Compound	Space group	Case	Method	Result
HScO<sub>2</sub>	Pmn2<sub>1</sub>	-	GW (G0W0 from PBE)	calculated band gap 6.86 eV
TaNbN<sub>2</sub>	P-6m2	uniaxial strain ε = -2% along [0001]	DFT-PBE	lattice constant a 2.963 Å; lattice constant c 5.661 Å; density 11.64 g/cm³; mean distance to the nearest neighbour 2.220 Å; shortest distance from N to its first shell of neighbours 2.219 Å; longest distance from N to its first shell of neighbours 2.222 Å